{"compound": "Nb adatom on free-standing tetravacancy graphene (missing one C and its 3 nearest neighbours)", "method": "HSE06+rVV10 on r²SCAN+rVV10 geometries", "remark": "the same calculation in r2SCAN+rVV10 missed its lab check", "binding energy (at its deepest site, against the free atom, positive if bound) [eV]": 6.44, "energy relative to an adatom on the pristine sheet (at its deepest site) [eV]": -5.24}
{"compound": "single Nb atom on freestanding pristine hexagonal bilayer SiO₂", "method": "rev-vdW-DF2 on r²SCAN+rVV10 geometries", "remark": "the same calculation in r2SCAN+rVV10 missed its lab check", "binding energy (at its deepest site, against the free atom, positive if bound) [eV]": 1.51, "energy relative to the free atom (at the transition state for passing through) [eV]": 0.15}
{"compound": "single Zr atom on freestanding pristine hexagonal bilayer SiO₂", "method": "HSE06+rVV10 on r²SCAN+rVV10 geometries", "remark": "the same calculation in r2SCAN+rVV10 missed its lab check", "binding energy (at its deepest site, against the free atom, positive if bound) [eV]": 1.95, "energy relative to the free atom (at the transition state for passing through) [eV]": 0.48}
{"compound": "Cu", "space_group": "Fm3̄m, no. 225", "system": "Mo-N pair (Mo on Cu's site and interstitial N), 108-site supercell, 4.10 Å apart, sharing 1 host neighbour, N beside 6 Cu", "method": "RPBE on rescaled r²SCAN geometries", "remark": "not checked against measurements", "binding energy (positive if they attract) [eV]": 0.063}
{"compound": "one Sb atom on free-standing monolayer 1H-MoTe2 with one Te vacancy in the upper face", "method": "r²SCAN+rVV10", "remark": "this method missed its lab check", "binding energy (at its deepest site, against the free atom, positive if bound) [eV]": 4.06, "energy relative to the free atom (at the transition state for passing through) [eV]": 1.50, "energy relative to bulk Sb (at its deepest site) [eV]": -1.27, "energy relative to bulk Sb (at the transition state for passing through) [eV]": 4.29, "energy relative to an adatom on the pristine sheet (at its deepest site) [eV]": -3.66, "energy relative to an adatom on the pristine sheet (at the transition state for passing through) [eV]": 1.91}
{"compound": "one K atom on free-standing monolayer 1H-NbS2 with one S vacancy in the upper face", "method": "RPBE on rev-vdW-DF2 geometries", "remark": "the same calculation in r2SCAN+rVV10 missed its lab check; a site away from the opening is lower", "binding energy (at its deepest site, against the free atom, positive if bound) [eV]": 2.88, "energy relative to an adatom on the pristine sheet (at its deepest site) [eV]": 0.28}
{"compound": "one Cs atom on a free-standing 1H-MoS₂ sheet missing one complete MoS_6 trigonal prism", "method": "HSE06+rVV10 on r²SCAN+rVV10 geometries", "remark": "the same calculation in r2SCAN+rVV10 missed its lab check; the empty opening is metastable", "binding energy (at its deepest site, against the free atom, positive if bound) [eV]": 3.76, "energy relative to the free atom (at the transition state for passing through) [eV]": -1.98, "energy relative to an adatom on the pristine sheet (at its deepest site) [eV]": -1.59, "energy relative to an adatom on the pristine sheet (at the transition state for passing through) [eV]": 0.20}
{"compound": "one Ti atom on free-standing pristine monolayer h-BN, at 4% biaxial tension", "method": "rev-vdW-DF2 on r²SCAN+rVV10 geometries", "remark": "the same calculation in r2SCAN+rVV10 missed its lab check", "binding energy (at its deepest site, against the free atom, positive if bound) [eV]": 1.12, "energy relative to the free atom (at the transition state for passing through) [eV]": 1.86}
{"compound": "K (single atom) / free-standing pristine 1L 1H-WS₂", "method": "r²SCAN+rVV10", "remark": "this method missed its lab check", "binding energy (at its deepest site, against the free atom, positive if bound) [eV]": 1.48, "energy relative to the free atom (at the transition state for passing through) [eV]": 10.18, "energy relative to bulk K (at its deepest site) [eV]": -0.56, "energy relative to bulk K (at the transition state for passing through) [eV]": 11.10}
{"compound": "one Ru atom on free-standing monolayer 1H-MoS2 with a vacancy of one Mo and all its six S neighbours", "method": "r²SCAN+rVV10", "remark": "this method missed its lab check; includes a lasting relaxation of the sheet; the empty opening is metastable", "binding energy (at its deepest site, against the free atom, positive if bound) [eV]": 6.89, "energy relative to bulk Ru (at its deepest site) [eV]": -0.22, "energy relative to an adatom on the pristine sheet (at its deepest site) [eV]": -4.04}
{"compound": "one V atom on suspended single-layer 1H-WS₂ with two vertically aligned S vacancies, one per face", "method": "r²SCAN+rVV10", "remark": "this method missed its lab check", "binding energy (at its deepest site, against the free atom, positive if bound) [eV]": 3.50, "energy relative to the free atom (at the transition state for passing through) [eV]": -0.22, "energy relative to bulk V (at its deepest site) [eV]": 1.41, "energy relative to bulk V (at the transition state for passing through) [eV]": 4.69, "energy relative to an adatom on the pristine sheet (at its deepest site) [eV]": -1.55, "energy relative to an adatom on the pristine sheet (at the transition state for passing through) [eV]": 1.72}
{"compound": "Cu on free-standing pristine 1L 1H-WSe₂ under +4% biaxial strain (tensile)", "method": "rev-vdW-DF2 on r²SCAN+rVV10 geometries", "remark": "the same calculation in r2SCAN+rVV10 missed its lab check", "binding energy (at its deepest site, against the free atom, positive if bound) [eV]": 1.06, "energy relative to the free atom (at the transition state for passing through) [eV]": -0.03}
{"compound": "one Fe atom on free-standing graphene with a six-atom hole (one ring) whose 6 rim atoms are replaced by O", "method": "r²SCAN+rVV10", "remark": "this method missed its lab check", "binding energy (at its deepest site, against the free atom, positive if bound) [eV]": 1.36, "energy relative to bulk Fe (at its deepest site) [eV]": 3.53, "energy relative to an adatom on the pristine sheet (at its deepest site) [eV]": -0.70}
{"compound": "single Ru adatom on a free-standing pristine 1T-SnS₂ monolayer", "method": "HSE06+rVV10 on r²SCAN+rVV10 geometries", "remark": "the same calculation in r2SCAN+rVV10 missed its lab check; may not be converged", "binding energy (at its deepest site, against the free atom, positive if bound) [eV]": 4.15, "energy relative to the free atom (at the transition state for passing through) [eV]": -2.36}
{"compound": "NiSi", "space_group": "Pnma, no. 62", "system": "Al-O pair (Al on Si's site and O off-centre on a vacant Ni site), MnP type structure, 96-site supercell", "method": "r²SCAN", "remark": "not checked against measurements; may include binding to the vacancy beside O", "binding energy (of the most stable configuration found, positive if they attract) [eV]": 0.671}
{"compound": "one W atom on free-standing graphene with a divacancy whose 4 rim atoms are replaced by O", "method": "r²SCAN+rVV10", "remark": "this method missed its lab check; a lower state that displaces an atom of the sheet isn't counted", "binding energy (at its deepest site, against the free atom, positive if bound) [eV]": 3.77, "energy relative to bulk W (at its deepest site) [eV]": 4.59, "energy relative to an adatom on the pristine sheet (at its deepest site) [eV]": -3.18}
{"compound": "Bi adatom on a free-standing 1H-MoTe₂ monolayer with a V_Te2 column vacancy (top and bottom Te of the same column missing)", "method": "rev-vdW-DF2 on r²SCAN+rVV10 geometries", "remark": "the same calculation in r2SCAN+rVV10 missed its lab check", "binding energy (at its deepest site, against the free atom, positive if bound) [eV]": 2.90, "energy relative to the free atom (at the transition state for passing through) [eV]": -2.12, "energy relative to an adatom on the pristine sheet (at its deepest site) [eV]": -2.44, "energy relative to an adatom on the pristine sheet (at the transition state for passing through) [eV]": -1.66}
{"compound": "isolated Cl atom on a freestanding graphene monolayer with a single C vacancy defect", "method": "RPBE-D3(0) on r²SCAN+rVV10 geometries", "remark": "barely checked against measurements", "binding energy (at its deepest site, against the free atom, positive if bound) [eV]": 3.17, "energy relative to ½ Cl2 (at its deepest site) [eV]": -1.87}
{"compound": "single Sb atom on free-standing graphene with a divacancy co-doped by N and O alternating over its 4 rim sites", "method": "rev-vdW-DF2 on r²SCAN+rVV10 geometries", "remark": "the same calculation in r2SCAN+rVV10 missed its lab check", "binding energy (at its deepest site, against the free atom, positive if bound) [eV]": 1.27, "energy relative to the free atom (at the transition state for passing through) [eV]": 1.03, "energy relative to an adatom on the pristine sheet (at its deepest site) [eV]": -1.09, "energy relative to an adatom on the pristine sheet (at the transition state for passing through) [eV]": 1.21}
{"compound": "Ti/GaS monolayer with one upper-face S monovacancy (one Ti atom, no substrate)", "method": "rev-vdW-DF2 on r²SCAN+rVV10 geometries", "remark": "the same calculation in r2SCAN+rVV10 missed its lab check; a lower state that displaces an atom of the sheet isn't counted", "binding energy (at its deepest site, against the free atom, positive if bound) [eV]": 4.64, "energy relative to an adatom on the pristine sheet (at its deepest site) [eV]": -3.22}
{"compound": "CuAl₂", "space_group": "I4/mcm, no. 140", "system": "Ti-F pair (Ti on Al's site and interstitial F), θ phase structure, 96-site supercell, 3.93 Å apart, sharing 1 host neighbour, F beside 2 Al", "method": "PBEsol on rescaled r²SCAN geometries", "remark": "not checked against measurements; the interaction reaches far, so further shells and periodic images may matter", "binding energy (positive if they attract) [eV]": 0.166}
{"compound": "one Nb atom on free-standing monolayer 1T-ZrS2 with one S vacancy in the upper face", "method": "HSE06+rVV10 on r²SCAN+rVV10 geometries", "remark": "the same calculation in r2SCAN+rVV10 missed its lab check", "binding energy (at its deepest site, against the free atom, positive if bound) [eV]": 5.58, "energy relative to the free atom (at the transition state for passing through) [eV]": -3.30, "energy relative to an adatom on the pristine sheet (at its deepest site) [eV]": -0.56, "energy relative to an adatom on the pristine sheet (at the transition state for passing through) [eV]": 1.71}
{"compound": "single Fe atom on freestanding 1T-SnS₂ monolayer with one S vacancy in the top S layer", "method": "rev-vdW-DF2 on r²SCAN+rVV10 geometries", "remark": "the same calculation in r2SCAN+rVV10 missed its lab check", "binding energy (at its deepest site, against the free atom, positive if bound) [eV]": 5.13, "energy relative to the free atom (at the transition state for passing through) [eV]": -3.38, "energy relative to an adatom on the pristine sheet (at its deepest site) [eV]": -1.25, "energy relative to an adatom on the pristine sheet (at the transition state for passing through) [eV]": 0.50}
{"compound": "one Sn atom on free-standing monolayer 1H-MoS2 with three empty S columns about one ring", "method": "r²SCAN+rVV10", "remark": "this method missed its lab check", "binding energy (at its deepest site, against the free atom, positive if bound) [eV]": 4.59, "energy relative to the free atom (at the transition state for passing through) [eV]": -2.59, "energy relative to bulk Sn (at its deepest site) [eV]": -1.20, "energy relative to bulk Sn (at the transition state for passing through) [eV]": 0.80, "energy relative to an adatom on the pristine sheet (at its deepest site) [eV]": -3.40, "energy relative to an adatom on the pristine sheet (at the transition state for passing through) [eV]": -1.40}
{"compound": "one Hf atom on free-standing pristine graphene", "method": "RPBE on r²SCAN+rVV10 geometries", "remark": "the same calculation in r2SCAN+rVV10 missed its lab check", "binding energy (at its deepest site, against the free atom, positive if bound) [eV]": 0.89, "energy relative to the free atom (at the transition state for passing through) [eV]": 4.99}
{"compound": "single Sn atom on freestanding 1T-TiS₂ monolayer with one S vacancy in the top S layer", "method": "HSE06+rVV10 on r²SCAN+rVV10 geometries", "remark": "the same calculation in r2SCAN+rVV10 missed its lab check", "binding energy (at its deepest site, against the free atom, positive if bound) [eV]": 3.07, "energy relative to the free atom (at the transition state for passing through) [eV]": -0.14, "energy relative to an adatom on the pristine sheet (at its deepest site) [eV]": 0.07, "energy relative to an adatom on the pristine sheet (at the transition state for passing through) [eV]": 3.01}
{"compound": "Al adatom on free-standing tetravacancy graphene (missing one C and its 3 nearest neighbours)", "method": "r²SCAN+rVV10", "remark": "this method missed its lab check", "binding energy (at its deepest site, against the free atom, positive if bound) [eV]": 2.77, "energy relative to the free atom (at the transition state for passing through) [eV]": -2.01, "energy relative to bulk Al (at its deepest site) [eV]": 0.96, "energy relative to bulk Al (at the transition state for passing through) [eV]": 1.72, "energy relative to an adatom on the pristine sheet (at its deepest site) [eV]": -1.70, "energy relative to an adatom on the pristine sheet (at the transition state for passing through) [eV]": -0.94}
{"compound": "isolated Sn atom on free-standing monolayer h-BN with a tetravacancy (one N and its 3 neighbours removed) whose 6 rim sites are occupied by O", "method": "HSE06+rVV10 on r²SCAN+rVV10 geometries", "remark": "the same calculation in r2SCAN+rVV10 missed its lab check", "binding energy (at its deepest site, against the free atom, positive if bound) [eV]": 0.52, "energy relative to the free atom (at the transition state for passing through) [eV]": 0.72, "energy relative to an adatom on the pristine sheet (at its deepest site) [eV]": 0.02, "energy relative to an adatom on the pristine sheet (at the transition state for passing through) [eV]": 1.26}
{"compound": "one Hf atom on a free-standing 1H-WS₂ sheet missing one complete WS_6 trigonal prism", "method": "RPBE on r²SCAN+rVV10 geometries", "remark": "the same calculation in r2SCAN+rVV10 missed its lab check; the empty opening is metastable", "binding energy (at its deepest site, against the free atom, positive if bound) [eV]": 8.66, "energy relative to the free atom (at the transition state for passing through) [eV]": -8.40, "energy relative to an adatom on the pristine sheet (at its deepest site) [eV]": -7.33, "energy relative to an adatom on the pristine sheet (at the transition state for passing through) [eV]": -7.07}
{"compound": "atomic oxygen (one atom) on a pristine freestanding monolayer h-BN nanosheet", "method": "rev-vdW-DF2 on r²SCAN+rVV10 geometries", "remark": "barely checked against measurements", "binding energy (at its deepest site, against the free atom, positive if bound) [eV]": 1.94, "energy relative to ½ O2 (at its deepest site) [eV]": 1.13}
{"compound": "single Li atom on unsupported graphene with a six-carbon hole (one ring) functionalized with F, one per rim atom on all 6 rim atoms", "method": "r²SCAN+rVV10", "remark": "this method missed its lab check", "binding energy (at its deepest site, against the free atom, positive if bound) [eV]": 3.03, "energy relative to bulk Li (at its deepest site) [eV]": -1.41, "energy relative to an adatom on the pristine sheet (at its deepest site) [eV]": -1.64}
{"compound": "single Nb adatom on a free-standing pristine 1T-SnS₂ monolayer", "method": "rev-vdW-DF2 on r²SCAN+rVV10 geometries", "remark": "the same calculation in r2SCAN+rVV10 missed its lab check; may not be converged", "binding energy (at its deepest site, against the free atom, positive if bound) [eV]": 8.59, "energy relative to the free atom (at the transition state for passing through) [eV]": -4.98}